{"formula": "(100) tetragonal Fe₂Si₂Tm surface", "sg": "I4/mmm, #139", "case": "d_slab = 3.9 Å", "xc": "PBEsol+DMFT", "largest screened d-shell local moment in the paramagnetic phase [Bohr magnetons]": 1.137, "largest instantaneous d-electron local moment [Bohr magnetons]": 2.004, "quasi-particle mass in units of the bare band mass": 2.603}
{"formula": "orthorhombic MgO₄Ru", "sg": "Pnc2, #30", "case": "neutral Ru-on-Mg antisite (RuMg), 24-atom supercell", "xc": "PBEsol+DMFT", "largest screened d-shell local moment in the paramagnetic phase [Bohr magnetons]": 0.941, "largest instantaneous d-electron local moment [Bohr magnetons]": 1.900}
{"formula": "Hf4TiC2N3", "sg": "Immm", "xc": "PBEsol+DMFT", "largest screened d-shell local moment in the paramagnetic phase [Bohr magnetons]": 0.206, "largest instantaneous d-electron local moment [Bohr magnetons]": 1.429, "quasi-particle mass in units of the bare band mass": 1.159}
{"formula": "hexagonal PtSi₃Y₂", "sg": "P6/mmm, #191", "case": "Co-on-Pt substitution (CoPt), 1 in every 4 substituted", "xc": "PBEsol+DMFT", "largest screened d-shell local moment in the paramagnetic phase [Bohr magnetons]": 0.160, "largest instantaneous d-electron local moment [Bohr magnetons]": 1.379}
{"formula": "tetragonal CaFeIrP₂", "sg": "I4̄m2, #119", "case": "neutral Ir monovacancy (VIr), 25-atom supercell", "xc": "PBEsol+DMFT", "largest screened d-shell local moment in the paramagnetic phase [Bohr magnetons]": 0.299, "largest instantaneous d-electron local moment [Bohr magnetons]": 1.704}
{"formula": "(112̄0) rhombohedral NiRuSi₃W surface", "sg": "R3m, #160", "case": "d_slab = 3.9 Å", "xc": "PBEsol+DMFT", "largest screened d-shell local moment in the paramagnetic phase [Bohr magnetons]": 0.077, "largest instantaneous d-electron local moment [Bohr magnetons]": 1.442, "quasi-particle mass in units of the bare band mass": 1.062}
{"formula": "Ta2Mn3Si", "sg": "P63/mmc", "xc": "PBEsol+DMFT", "largest screened d-shell local moment in the paramagnetic phase [Bohr magnetons]": 0.898, "largest instantaneous d-electron local moment [Bohr magnetons]": 2.129, "quasi-particle mass in units of the bare band mass": 2.029}
{"formula": "hexagonal Bi₂FeSc₃Ti₃", "sg": "P6̄2m, #189", "xc": "PBEsol+DMFT", "largest screened d-shell local moment in the paramagnetic phase [Bohr magnetons]": 0.504, "largest instantaneous d-electron local moment [Bohr magnetons]": 1.854, "quasi-particle mass in units of the bare band mass": 1.232}
{"formula": "SrNi2Si", "sg": "Pmmn", "xc": "PBEsol+DMFT", "largest screened d-shell local moment in the paramagnetic phase [Bohr magnetons]": 0.031, "largest instantaneous d-electron local moment [Bohr magnetons]": 0.935, "quasi-particle mass in units of the bare band mass": 1.181}
{"formula": "monoclinic LiO₆RuSr₂", "sg": "P2₁/c, #14", "case": "K-on-Sr substitution (KSr), 1 in every 8 substituted", "xc": "PBEsol+DMFT", "largest screened d-shell local moment in the paramagnetic phase [Bohr magnetons]": 0.350, "largest instantaneous d-electron local moment [Bohr magnetons]": 1.726}
{"formula": "Fe3Pt4Ni2", "sg": "C2/m", "case": "(100) surface, 7.8 Å film", "xc": "PBEsol+DMFT", "largest screened d-shell local moment in the paramagnetic phase [Bohr magnetons]": 2.904, "largest instantaneous d-electron local moment [Bohr magnetons]": 3.019}
{"formula": "MnAlF5", "sg": "Cmcm", "case": "Fe substituting for Mn, 1 in 6", "xc": "PBEsol+DMFT", "largest screened d-shell local moment in the paramagnetic phase [Bohr magnetons]": 4.924, "largest instantaneous d-electron local moment [Bohr magnetons]": 4.932}
{"formula": "orthorhombic Fe₂NiPt₆", "sg": "Fmmm, #69", "xc": "PBEsol+DMFT", "largest screened d-shell local moment in the paramagnetic phase [Bohr magnetons]": 2.780, "largest instantaneous d-electron local moment [Bohr magnetons]": 2.959}
{"formula": "Fe5Al8", "sg": "I-43m", "xc": "PBEsol+DMFT", "largest screened d-shell local moment in the paramagnetic phase [Bohr magnetons]": 1.300, "largest instantaneous d-electron local moment [Bohr magnetons]": 2.051}
{"formula": "FeRhSe2", "sg": "P-4m2", "case": "Te substituting for Se, 25% Te", "xc": "PBEsol+DMFT", "largest screened d-shell local moment in the paramagnetic phase [Bohr magnetons]": 0.791, "largest instantaneous d-electron local moment [Bohr magnetons]": 2.102}
{"formula": "rhombohedral Cr₂O₈PbTl₂", "sg": "R3̄m, #166", "case": "neutral O monovacancy (VO) (site 1 of 2), 26-atom supercell", "xc": "PBEsol+DMFT", "largest screened d-shell local moment in the paramagnetic phase [Bohr magnetons]": 1.996, "largest instantaneous d-electron local moment [Bohr magnetons]": 2.402}
{"formula": "tetragonal FeMnSi₂", "sg": "P4/mmm, #123", "case": "neutral Fe monovacancy (VFe), 32-atom supercell", "xc": "PBEsol+DMFT", "largest screened d-shell local moment in the paramagnetic phase [Bohr magnetons]": 0.450, "largest instantaneous d-electron local moment [Bohr magnetons]": 1.815}
{"formula": "cubic CoV", "sg": "Pm3̄m, #221", "xc": "PBEsol+DMFT", "largest screened d-shell local moment in the paramagnetic phase [Bohr magnetons]": 0.831, "largest instantaneous d-electron local moment [Bohr magnetons]": 1.987, "quasi-particle mass in units of the bare band mass": 2.269}
{"formula": "trigonal Co₂Fe₂Mn", "sg": "P3m1, #156", "case": "Ga-on-Fe substitution (GaFe) (next to 9 Fe and 3 Mn), 25% Ga-doped", "xc": "PBEsol+DMFT", "largest screened d-shell local moment in the paramagnetic phase [Bohr magnetons]": 3.091, "largest instantaneous d-electron local moment [Bohr magnetons]": 3.390}
{"formula": "LaMn2Al2C", "sg": "P4/mmm", "case": "neutral La vacancy, 24-atom cell", "xc": "PBEsol+DMFT", "largest screened d-shell local moment in the paramagnetic phase [Bohr magnetons]": 1.248, "largest instantaneous d-electron local moment [Bohr magnetons]": 2.282}
{"formula": "vanadium tetraphosphide", "case": "slab cut parallel to the (001) plane, thickness: approx. 8 Å", "xc": "PBEsol+DMFT", "largest screened d-shell local moment in the paramagnetic phase [Bohr magnetons]": 0.944, "largest instantaneous d-electron local moment [Bohr magnetons]": 2.069, "quasi-particle mass in units of the bare band mass": 1.859}
{"formula": "tetragonal AlCo₃Ge₄Y₂", "sg": "P4̄m2, #115", "xc": "PBEsol+DMFT", "largest screened d-shell local moment in the paramagnetic phase [Bohr magnetons]": 0.401, "largest instantaneous d-electron local moment [Bohr magnetons]": 1.455}
{"formula": "Mg2NiSi", "sg": "P63/mmc", "xc": "PBEsol+DMFT", "largest screened d-shell local moment in the paramagnetic phase [Bohr magnetons]": 0.036, "largest instantaneous d-electron local moment [Bohr magnetons]": 0.915, "quasi-particle mass in units of the bare band mass": 1.075}
{"formula": "(110) tetragonal AuRuTa surface", "sg": "I4mm, #107", "case": "d_slab = 11.7 Å", "xc": "PBEsol+DMFT", "largest screened d-shell local moment in the paramagnetic phase [Bohr magnetons]": 0.125, "largest instantaneous d-electron local moment [Bohr magnetons]": 1.508, "quasi-particle mass in units of the bare band mass": 1.085}
{"formula": "L10 CoPt", "sg": "P4/mmm", "xc": "PBEsol+DMFT", "largest screened d-shell local moment in the paramagnetic phase [Bohr magnetons]": 1.243, "largest instantaneous d-electron local moment [Bohr magnetons]": 1.787}
{"formula": "IrCo", "sg": "P-3m1", "case": "(10-10) surface, 9.2 Å film", "xc": "PBEsol+DMFT", "largest screened d-shell local moment in the paramagnetic phase [Bohr magnetons]": 1.228, "largest instantaneous d-electron local moment [Bohr magnetons]": 1.772, "quasi-particle mass in units of the bare band mass": 2.200}
{"formula": "triclinic Ni₂SeTe₂", "sg": "P1̄, #2", "xc": "PBEsol+DMFT", "largest screened d-shell local moment in the paramagnetic phase [Bohr magnetons]": 0.072, "largest instantaneous d-electron local moment [Bohr magnetons]": 1.029, "quasi-particle mass in units of the bare band mass": 1.215}
{"formula": "cubic GaRhV₆", "sg": "Pm3̄, #200", "xc": "PBEsol+DMFT", "largest screened d-shell local moment in the paramagnetic phase [Bohr magnetons]": 0.259, "largest instantaneous d-electron local moment [Bohr magnetons]": 1.901}
{"formula": "cubic AlCo₂Ta", "sg": "Fm3̄m, #225", "case": "Pb-on-Al substitution (PbAl), 1 in every 8 substituted", "xc": "PBEsol+DMFT", "largest screened d-shell local moment in the paramagnetic phase [Bohr magnetons]": 0.497, "largest instantaneous d-electron local moment [Bohr magnetons]": 1.460}
{"formula": "Pd3NiSb8", "sg": "R-3", "case": "(0001) surface, 7.4 Å film", "xc": "PBEsol+DMFT", "largest screened d-shell local moment in the paramagnetic phase [Bohr magnetons]": 0.045, "largest instantaneous d-electron local moment [Bohr magnetons]": 0.966, "quasi-particle mass in units of the bare band mass": 1.034}
{"formula": "triclinic S₈Ti₂VZr", "sg": "P1̄, #2", "xc": "PBEsol+DMFT", "largest screened d-shell local moment in the paramagnetic phase [Bohr magnetons]": 1.038, "largest instantaneous d-electron local moment [Bohr magnetons]": 1.957}
{"formula": "tetragonal Co₂PtTi", "sg": "P4/mmm, #123", "case": "Au-on-Pt substitution (AuPt), 12.5% Au-doped", "xc": "PBEsol+DMFT", "largest screened d-shell local moment in the paramagnetic phase [Bohr magnetons]": 0.434, "largest instantaneous d-electron local moment [Bohr magnetons]": 1.598}